formula  space group  case  theory  remark  result
trigonal Cu1 In1 La1  P31m  substitutional Zn on the In site (Zn_In), 1 in 9  DFT-r2SCAN  -  density of states within about 0.4 eV of the Fermi level 0.625 states/eV per atom
CaPt3Si  I4mm  neutral Si vacancy, 25-atom cell  DFT-PBEsol  -  density of states within about 0.4 eV of the Fermi level 0.330 states/eV per atom
Zr5Cu3  P4/mmm  neutral H interstitial, 32-atom cell  DFT-HSE06  doubtful: the cells may differ in a second way, such as a distortion that only some of them made, so their differences needn't come from the stated change  density of states within about 0.4 eV of the Fermi level 0.604 states/eV per atom
trigonal Al2 Ga3 Y1  P-3m1  neutral Y-site vacancy (V_Y), 36-atom cell  r2SCAN+D3(BJ)-ATM  doubtful  density of states within about 0.4 eV of the Fermi level 0.367 states/eV per atom
monoclinic As4 Cd1  P2₁/c  -  DFT-r2SCAN  -  density of states within about 0.4 eV of the Fermi level 0.066 states/eV per atom
cubic Mo1 Ta1 Ti1 W1  F-43m  -  DFT (LDA)  -  density of states within about 0.4 eV of the Fermi level 1.196 states/eV per atom
monoclinic Ag2 Al1 Cu9 Ni3  Cm  -  DFT (LDA)  -  density of states within about 0.4 eV of the Fermi level 0.524 states/eV per atom; largest spin moment on one atom 0.000 μB
monoclinic Ca1 Mg11 Pd1  C2/m  substitutional Cd on the Mg site (Cd_Mg) (next to 10 Mg), 9.09% Cd  DFT-HSE06  -  density of states within about 0.4 eV of the Fermi level 0.395 states/eV per atom
LaPtAs  P63/mmc  Ag substituting for Pt, 1 in 8  HISS  -  density of states within about 0.4 eV of the Fermi level 0.355 states/eV per atom
rhombohedral Hf2 N4 V1 Zr1  R3m  substitutional Sc on the Hf site (Sc_Hf) (site 2 of 2), 1 in 8  DFT-r2SCAN  doubtful: the cells may differ in a second way, such as a distortion that only some of them made, so their differences needn't come from the stated change  density of states within about 0.4 eV of the Fermi level 0.376 states/eV per atom
orthorhombic Ni2 Rh1 Ta1  Amm2  neutral Rh-site vacancy (V_Rh), 32-atom cell  TM  -  density of states within about 0.4 eV of the Fermi level 0.511 states/eV per atom
Ba3FeSb2O6  P-3m1  -  DFT-r2SCAN  not the ground state  density of states within about 0.4 eV of the Fermi level 0.301 states/eV per atom; spin polarisation near the Fermi level -35.63 %; largest spin moment on one atom 3.714 μB
trigonal Al1 C2 N2 Nb3  P3m1  neutral Nb-site vacancy (V_Nb) (next to 4 C), 32-atom cell  rev-vdW-DF2  -  density of states within about 0.4 eV of the Fermi level 0.427 states/eV per atom
Y2TaNbSe8  C2  -  AM05  -  density of states within about 0.4 eV of the Fermi level 0.113 states/eV per atom
orthorhombic Au6 Cu5  Immm  -  DFT-HSE06  -  density of states within about 0.4 eV of the Fermi level 0.233 states/eV per atom
Zr2Ir6B  P4/mmm  Sc substituting for Zr, 1 in 8  DFT-r2SCAN  -  density of states within about 0.4 eV of the Fermi level 0.364 states/eV per atom
monoclinic Al2 Ni3 Pt4  C2/m  -  mBEEF  -  density of states within about 0.4 eV of the Fermi level 0.965 states/eV per atom
hexagonal Co3 Si1 Ti2  P6₃/mmc  -  HISS  -  density of states within about 0.4 eV of the Fermi level 0.524 states/eV per atom
trigonal Ni1 Rh2 Ru7  P3m1  substitutional Pt on the Rh site (Pt_Rh) (next to 6 Rh and 6 Ru), 16.7% Pt  DFT-HSE06  -  density of states within about 0.4 eV of the Fermi level 0.728 states/eV per atom
trigonal Nb5 Ta4  P-3m1  substitutional Hf on the Ta site (Hf_Ta) (next to 8 Nb), 1 in 16  DFT-HSE06  -  density of states within about 0.4 eV of the Fermi level 1.159 states/eV per atom
orthorhombic Au7 Pd1 Rh1  Imm2  -  MS-PBEl  -  density of states within about 0.4 eV of the Fermi level 0.692 states/eV per atom
trigonal Ba3 Ca1 Ir2 O9  P-3m1  substitutional N on the O site (N_O) (next to 2 Ir), 11.1% N  HISS  -  density of states within about 0.4 eV of the Fermi level 0.076 states/eV per atom; spin polarisation near the Fermi level -99.44 %; net spin moment of the cell 1 μB; largest spin moment on one atom 0.232 μB
rhombohedral Co1 Ni1 O6 Y2  R-3  substitutional Zn on the Ni site (Zn_Ni), 1 in 4  DFT-PBEsol  -  density of states within about 0.4 eV of the Fermi level 0.498 states/eV per atom; spin polarisation near the Fermi level -28.81 %; net spin moment of the cell 5.909 μB; largest spin moment on one atom 0.720 μB
tetragonal Ir1 Pt1 Si2 Y1  P4/nmm  neutral Si-site vacancy (V_Si) (4-fold site), 40-atom cell  DFT-HSE06  -  density of states within about 0.4 eV of the Fermi level 0.281 states/eV per atom